Simulation summary

When interstitial C next to interstitial O in 4H-SiC [P63mc] (net spin 1 μB at charge -1 and 0 μB at charge -2) is calculated with DD-r²SCAN, the (2-/1-) defect level above the top of the valence band is 3.15 eV and the (2-/1-) defect level below the bottom of the conduction band is 0.35 eV.

We ran r²SCAN+rVV10 with HSE06 band edges on Rh on In's site in In3AlAs4 [P-43m] (an ordered alloy) (remark: spin-orbit coupling matters here, and is left out; less sure for a partly filled d or f shell; a charge may not be stable) and found that its (1+/2+) defect level above the top of the valence band is 0.13 eV, its (1+/2+) defect level below the bottom of the conduction band is 0.90 eV, its (1-/0) defect level above the top of the valence band is 0.96 eV and its (1-/0) defect level below the bottom of the conduction band is 0.08 eV.

When Gd incorporated on the Cd sublattice in ordered Mg0.75Cd0.25Te [P-43m, No. 215] (ordered alloy) is calculated with r²SCAN+rVV10 with HSE06 band edges + a polaron self-interaction correction (remark: spin-orbit coupling matters here, and is left out; the host's gap may be too narrow; this method missed its lab check; 4f levels left out), the (0/1+) defect level above the top of the valence band is 2.61 eV and the (0/1+) defect level below the bottom of the conduction band is 0.14 eV.

When Y on Ge's site in rutile GeO2 [P42/mnm] (net spin 1 μB at charge 0 and 0 μB at charge -1) is calculated with DD-r²SCAN, the (1-/0) defect level above the top of the valence band is 1.00 eV and the (1-/0) defect level below the bottom of the conduction band is 4.00 eV.

We ran r²SCAN on a missing O atom paired with Ti incorporated on the Hf sublattice in monoclinic HfO2 [P21/c, No. 14] (most stable geometry for each charge state) (remark: not checked against measurements) and found that its (0/1+) defect level above the top of the valence band is 3.43 eV, its pressure coefficient of the (+1/0) transition level relative to the valence band maximum is 6 meV/GPa and its d[EC − ε(+1/0)]/dP is -1 meV/GPa.

We ran HSE on Bi incorporated on the Zn sublattice in ordered Mg0.25Zn0.75Se [P-43m, No. 215] (ordered alloy) (remark: spin-orbit coupling matters here, and is left out; a lower state may be missing; the host's gap may be too narrow) and found that its (0/1+) defect level above the top of the valence band is 2.17 eV and its (0/1+) defect level below the bottom of the conduction band is 0.47 eV.

We ran HSE on a missing N atom paired with Al incorporated on the Ga sublattice in wurtzite GaN (net spin moment: 1 μB for charge +2, 0 μB for charge +1) (remark: one charge is never the lowest (negative U); the pair isn't bound at some charges) and found that its (1+/2+) defect level above the top of the valence band is 0.45 eV and its (1+/2+) defect level below the bottom of the conduction band is 2.76 eV.

When Se incorporated on the O sublattice in ζ-Nb2O5 (Wyckoff position 8f, coordinated by 2 Nb at 1.94 Å on average) is calculated with G0W0 from r²SCAN + r²SCAN relaxation energies (remark: the host's gap is unsure; not converged with the cell's size; not checked against measurements), the (0/2+) defect level above the top of the valence band is 2.67 eV.

When vanadium incorporated on the La sublattice in A-La2O3 (net spin moment: 0 μB for charge +2, 1 μB for charge +1) is calculated with r²SCAN (remark: this method missed its lab check), the (1+/2+) defect level above the top of the valence band is 2.17 eV and the (1+/2+) defect level below the bottom of the conduction band is 2.06 eV.

When Re incorporated on the C sublattice in Si2CN4 [Aea2, No. 41] is calculated with G0W0 from r²SCAN + r²SCAN relaxation energies (remark: spin-orbit coupling matters here, and is left out; less sure for a partly filled d or f shell; the carriers may be the host's own; a charge may not be stable; the host's gap may be too narrow; not converged with the cell's size; not checked against measurements), the (2-/1-) defect level above the top of the valence band is 5.00 eV.

When Sc incorporated on the Zr sublattice paired with C incorporated on the O sublattice in m-ZrO2 (most stable geometry for each charge state) is calculated with r²SCAN (remark: the pair may not be bound; its two charges lie on unlike sites or axes; not checked against measurements), the (3-/1+) defect level above the top of the valence band is 2.58 eV, the pressure coefficient of the (+1/-3) transition level relative to the valence band maximum is 14 meV/GPa and the d[EC − ε(+1/-3)]/dP is -13 meV/GPa.

We ran HSE on Sc on Zr's site in HfZrO4 [P-1] (an ordered alloy) (remark: less sure for a partly filled d or f shell; the host's gap may be too narrow; not checked against measurements) and found that its (1+/2+) defect level above the top of the valence band is 0.39 eV, its (1+/2+) defect level below the bottom of the conduction band is 5.06 eV, its (1-/1+) defect level above the top of the valence band is 0.98 eV and its (1-/1+) defect level below the bottom of the conduction band is 4.47 eV.

We ran r²SCAN with HSE06 band edges on Ce incorporated on the Li sublattice in ferroelectric TaLiO3 (remark: a charge may not be stable; less sure for a partly filled d or f shell; the host's gap is unsure; not checked against measurements) and found that its (1+/2+) defect level above the top of the valence band is 5.04 eV and its (1+/2+) defect level below the bottom of the conduction band is 0.39 eV.

When a missing Al atom paired with Mg incorporated on the Al sublattice in α-Al2O3 (most stable geometry for each charge state) is calculated with r²SCAN (remark: the pair may not be bound; not checked against measurements), the (3-/2-) defect level above the top of the valence band is 1.22 eV, the pressure coefficient of the (-2/-3) transition level relative to the valence band maximum is 12 meV/GPa and the d[EC − ε(-2/-3)]/dP is 38 meV/GPa.

When a missing Zn atom paired with Ag incorporated on the Zn sublattice in wurtzite ZnO (most stable geometry for each charge state) is calculated with r²SCAN (remark: not checked against measurements), the (2-/1-) defect level above the top of the valence band is 0.72 eV, the pressure coefficient of the (-1/-2) transition level relative to the valence band maximum is 20 meV/GPa and the d[EC − ε(-1/-2)]/dP is -10 meV/GPa.

When a C interstitial in zinc-blende ZnS [F-43m, No. 216] is calculated with r²SCAN with HSE06 band edges (remark: a lower state may be missing; an unsure finite-size correction; a charge may not be stable; the host's gap may be too narrow), the (2+/3+) defect level above the top of the valence band is 0.35 eV and the (2+/3+) defect level below the bottom of the conduction band is 3.03 eV.

When an extra Mo atom in amorphous ZrO2 (mean over cells' lowest sites) is calculated with r²SCAN+rVV10 on r²SCAN geometries (remark: not checked against measurements; a learned potential made the glass; charge or spin leaves the guest in some cells), the (2+/3+) defect level above the top of the valence band is 3.04 eV.

When Ba incorporated on the As sublattice in As2Se3 [C2/m, No. 12] (Wyckoff position 4i, 6-fold coordinated by Se, average bond length 2.68 Å) is calculated with DD-RSH-CAM (remark: this method missed its lab check), the (1-/1+) defect level above the top of the valence band is 0.28 eV and the (1-/1+) defect level below the bottom of the conduction band is 0.66 eV.

When S incorporated on the O sublattice in zircon-type ZrSiO4 is calculated with DD-RSH-CAM, the (2+/4+) defect level above the top of the valence band is 2.50 eV, the (2+/4+) defect level below the bottom of the conduction band is 5.50 eV, the (0/2+) defect level above the top of the valence band is 2.75 eV and the (0/2+) defect level below the bottom of the conduction band is 5.25 eV.

We ran DD-r²SCAN on Ti incorporated on the Mg sublattice paired with F incorporated on the O sublattice in B1 MgO (most stable geometry for each charge state) (remark: a doubtful electronic state; not checked against measurements) and found that its (0/1+) defect level above the top of the valence band is 7.51 eV, its pressure coefficient of the (+1/0) transition level relative to the valence band maximum is 9 meV/GPa and its d[EC − ε(+1/0)]/dP is 55 meV/GPa.

We ran r²SCAN with HSE06 band edges on a Fe interstitial in Al7BN8 [Cm, No. 8] (ordered alloy) (remark: a lower state may be missing; less sure for a partly filled d or f shell; the host's gap may be too narrow) and found that its (1+/2+) defect level above the top of the valence band is 1.85 eV, its (1+/2+) defect level below the bottom of the conduction band is 3.23 eV, its (0/1+) defect level above the top of the valence band is 2.76 eV, its (0/1+) defect level below the bottom of the conduction band is 2.33 eV, its (1-/0) defect level above the top of the valence band is 4.23 eV and its (1-/0) defect level below the bottom of the conduction band is 0.85 eV.

When Pd incorporated on the Ti sublattice in tetragonal TiBaO3 [P4mm, No. 99] is calculated with DD-RSH-CAM (remark: the perfect host is probably unstable at 0 K; less sure for a partly filled d or f shell), the (2-/0) defect level above the top of the valence band is 1.74 eV and the (2-/0) defect level below the bottom of the conduction band is 2.58 eV.

When Au incorporated on the Y sublattice in rhombohedral YOF [R-3m, No. 166] is calculated with r²SCAN with HSE06 band edges (remark: spin-orbit coupling matters here, and is left out; less sure for a partly filled d or f shell; the host's gap may be too narrow), the (1-/0) defect level above the top of the valence band is 2.84 eV, the (1-/0) defect level below the bottom of the conduction band is 3.80 eV, the (2-/1-) defect level above the top of the valence band is 3.15 eV and the (2-/1-) defect level below the bottom of the conduction band is 3.49 eV.

We ran DD-r²SCAN on Ag incorporated on the Si sublattice in alpha-quartz SiO2 (total magnetic moment 1 μB for q = -2 and 0 μB for q = -3, metastable configuration at q = -3) (remark: an unsure charge correction) and found that its (3-/2-) defect level above the top of the valence band is 8.05 eV and its (3-/2-) defect level below the bottom of the conduction band is 2.53 eV.